Task: estimate the r2SCAN result for Mo2Ni3P [No. 194].
Answer: minimum nickel–phosphorus bond distance d_min 2.29 Å and minimum molybdenum–nickel bond distance d_min 2.67 Å

Q: What does r²SCAN+rVV10 give for Cs4TlBr6 [No. 148]?
A: The minimum thallium–bromine bond distance d_min is 2.79 Å and the minimum cesium–bromine bond distance d_min is 3.51 Å.

Task: estimate the r²SCAN+rVV10 result for HfZrS4 [No. 12].
Answer: minimum hafnium–sulfur bond distance d_min 2.54 Å and minimum zirconium–sulfur bond distance d_min 2.56 Å

Task: estimate the r2SCAN result for Pt3B [No. 17].
Answer: minimum platinum–boron bond distance d_min 2.11 Å

Task: estimate the r2SCAN result for RhPdGa2 [C2/m].
Answer: minimum rhodium–gallium bond distance d_min 2.60 Å and minimum palladium–gallium bond distance d_min 2.61 Å

Task: estimate the r²SCAN+rVV10 result for BaSbP [P21/m].
Answer: d_NN(P–P) 2.34 Å, d_NN(Sb–Sb) 2.87 Å and minimum barium–phosphorus bond distance d_min 3.32 Å

Task: estimate the r2SCAN result for Fe3Ni2Pd2 [No. 65].
Answer: d_NN(Ni–Ni) 2.31 Å, minimum iron–nickel bond distance d_min 2.46 Å, minimum nickel–palladium bond distance d_min 2.49 Å and d_NN(Fe–Fe) 2.65 Å

Task: estimate the r²SCAN+rVV10 result for Cs6ICl5 [No. 12].
Answer: minimum cesium–chlorine bond distance d_min 3.36 Å and minimum cesium–iodine bond distance d_min 3.71 Å

Q: What does r2SCAN give for Tl2ReF6 [P-3m1]?
A: The minimum rhenium–fluorine bond distance d_min is 1.96 Å and the minimum thallium–fluorine bond distance d_min is 2.90 Å.

Task: estimate the r2SCAN result for ScNi2IrB [No. 123].
Answer: minimum nickel–boron bond distance d_min 1.96 Å, minimum iridium–boron bond distance d_min 2.03 Å and minimum scandium–iridium bond distance d_min 2.78 Å

Task: estimate the r2SCAN result for Rb2ThRe2N6 [No. 12].
Answer: minimum rhenium–nitrogen bond distance d_min 1.77 Å, minimum thorium–nitrogen bond distance d_min 2.42 Å and minimum rubidium–nitrogen bond distance d_min 3.15 Å

Q: What does r2SCAN give for ScMgZrIn [No. 47]?
A: The minimum scandium–magnesium bond distance d_min is 3.14 Å and the minimum zirconium–indium bond distance d_min is 3.14 Å.